α-cristobalite SiO2(101) with 4.9 single silanols per nm², band of the bend of OH bonded to Hf and Si (one mode per cell) at the reacting site after the step O-HfCl3* + H2 → O-HfHCl2* + HCl (earlier: HfCl4 binds at O-H and loses Cl as HCl), 1.6 nm² cell | PBEsol (remark: not checked against measurements; the product may have lower forms) | IR intensity per cell with the field normal to the surface 96 km/mol